## ordered CuIn1.5Ga0.5 [P-4m2], neutral interstitial O, 24-atom cell
HISS results
density of states within about 0.4 eV of the Fermi level: 0.261 states/eV per atom